Calculated properties

Crystal & Symmetry & System & Theory & Result \\
\hline
Ti2Ir3Rh3 & P-6m2 & Mn substituting for Ti (site 2 of 2), 1 in 6 & HISS & density of states within about 0.4 eV of the Fermi level 0.501 states/eV per atom; spin polarisation near the Fermi level -0.74 %; net spin moment of the cell 4.161 μB; largest spin moment on one atom 4.311 μB \\
Mg2ZnN2 & I4/mmm & (100) surface, 7.8 Å film & r2SCAN & surface energy 1.83 J/m2 \\
PbSe2Sr & R-3m & (11-20) face, 4.4 Å thick film & MS0 & calculated smallest direct gap 2.629 eV \\
IrSSb & Pca21 & (100) face, 12.1 Å thick film & PBEsol & electron affinity 4.78 eV \\
At2Bi3LiO4 & Amm2 & (110) face, 5.9 Å thick film & r²SCAN+D3(BJ) & calculated smallest direct gap 1.533 eV \\
PdRb2Se2 & Immm & (100) face, 7.6 Å thick film & HSE06 & electron affinity 2.11 eV \\
Ge3NiPdRu2Si & Cm & - & r2SCAN & volume 14.4 Å³/atom \\
AlMoNiTa & F-43m & (110) face, 8.7 Å thick film & r2SCAN & work function 4.45 eV \\
N4TaW3 & C2 & - & TM & density of states within about 0.4 eV of the Fermi level 0.355 states/eV per atom \\
O4TaTi & P2/c & (001) face, 5.0 Å thick film & MACE-MPA-0 (machine-learned potential) & surface energy 0.69 J/m2 \\
CaMgAgGa & F-43m & - & PET-OMAD-S (machine-learned potential) & shear modulus (Hill average) 18.63 GPa; Young's modulus (Hill average) 49.47 GPa; elastic constant C11 61.49 GPa; elastic constant C12 40.89 GPa; elastic constant C44 27.69 GPa; Poisson's ratio (Hill average) 0.327 \\
Mo2V9 & C2/m & - & PBEsol & density of states within about 0.4 eV of the Fermi level 1.322 states/eV per atom; shear modulus (Hill average) 49.19 GPa; Young's modulus (Hill average) 136.9 GPa; Poisson's ratio (Hill average) 0.392 \\